hybrid DFT (HSE06) gives MgKRbH₄(100) [I4mm, no. 107] (10.1 Å slab) a theoretical bandgap of 3.25 eV.
M11-L predicts that a Co-on-Pd substitution (CoPd) in alpha-PdTi (x_Co = 25%) has a density of electronic states g(E) within roughly 0.4 eV on either side of the Fermi level of 1.186 states/eV per atom.